First-principles data

Cd2ZnTe2Se (space group Cmc21)
functional: r2SCAN+rVV10
net magnetic moment μ: 0.00 μB/atom